Sr2Mn2O5 (strontium manganese oxide) [Pbam, No. 55], (100)-layered antiferromagnetic order by PBEsol+U → total magnetic moment per atom 0.0 μB per atom
rutile CrO2 [P4_2/mnm, No. 136] by HSE06 (remark: not the ground state) → total magnetic moment per atom 0.0 μB per atom [measured: saturation moment per atom = 0.667 μB (0 K)]
KLaRu2O6 (potassium lanthanum ruthenium oxide) [P4/mmm, No. 123] by PBE (remark: doubtful) → total magnetic moment per atom 0.1 μB per atom
Fe2Co3Pt3 [P4mm] by PBEsol → total magnetic moment per atom 1.5 μB per atom